Calculated properties

Within r²SCAN+SOC, the (100) surface of Nb3WMo2 (Cmmm) (4.5 Å film) (remark: doubtful: the cells may differ in a second way, such as a distortion that only some of them made, so their differences needn't come from the stated change) is found to have a work function of 4.38 eV.

Within hybrid DFT (HSE06), the (0001) Co3PtNi3 surface (P63/m, no. 176) (8.2-Å-thick slab) (remark: doubtful: the run may have ended in a false, metastable or unconverged electronic or spin state) is found to have a work function of 4.36 eV.